DFT results

Crystal, Space group, Case, Method, Theoretical band gap [eV]
Ni5Sc, F-43m, +0.8% biaxial strain in the (111) plane, HSE06, 0.00